When sodium silver chloride (NaAg₄Cl₅) (I4/mmm) is calculated with HISS+SOC, the volume is 21.8 Å^3/atom.

We ran LDA on gallium aluminum nitride (GaAl₂N₃) (I-4m2) (at a pressure of 3 GPa) and found that its volume is 10.5 Å^3/atom.